First-principles data

HSE06 gives a substitutional iridium impurity at the lead site in ordered PbZr0.5Ti0.5O3 [R3m, #160] (lattice site of multiplicity 3 and Wyckoff letter a, bonded to 9 O, bond lengths averaging 2.77 Å) a closest iridium–oxygen distance, charge state +4 of 1.86 Å, an off-center displacement of Ir (charge state +4) of 0.50 Å, a closest iridium–oxygen distance, charge state +2 of 1.88 Å, an off-center displacement of Ir (charge state +2) of 1.39 Å, a closest iridium–oxygen distance, charge state +1 of 1.96 Å and an off-center displacement of Ir (charge state +1) of 1.38 Å. HSE06 gives a substitutional iridium impurity at the bismuth site in Aurivillius-phase SrBi2Ta2O9 [Cmc21, #36] a closest iridium–oxygen distance, charge state -2 of 2.03 Å and an off-center displacement of Ir (charge state -2) of 1.11 Å.